Calculated properties

Within rigid-ion Morse (force field), SnMg4SiO8 (space group F-43m) is found to have an isotropic shear modulus μ (Hill approximation) of 57.57 GPa, an isotropic Young's modulus in the Voigt–Reuss–Hill (VRH) scheme of 153.1 GPa, a maximum zone-centre vibrational frequency of the computational cell of 894.0 cm-1 and an alloy formation enthalpy from the Fd-3m parent compounds Mg2SiO4 and Mg2SnO4 of 29.05 meV per atom. Within Stillinger-Weber (force field), Cd3Zn2S4Te (space group I-4m2) is found to have an isotropic shear modulus μ (Hill approximation) of 27.86 GPa, an isotropic Young's modulus in the Voigt–Reuss–Hill (VRH) scheme of 73.67 GPa, a single-crystal elastic constant C11 of 125.1 GPa, a single-crystal elastic constant C12 of 41.53 GPa, a single-crystal elastic constant C13 of 50.43 GPa and a single-crystal elastic constant C33 of 91.21 GPa.